With r2SCAN-D4//ωB97X-D3(BJ), we obtain for the gas-phase EI fragmentation B(PH3) + e⁻ → [PH3]⁺ + B + 2e⁻ (remark: not checked against measurements; a ground state's spin is unsure) a thermochemical threshold energy at 0 K of 10.43 eV.
Calculations on the gas-phase dissociative electron attachment e⁻ + SiF(OMe)3 → Si(OMe)3 + F⁻ with r2SCAN-D4//ωB97X-D3(BJ) (remark: not checked against measurements) yield a thermochemical threshold energy at 0 K of 3.59 eV.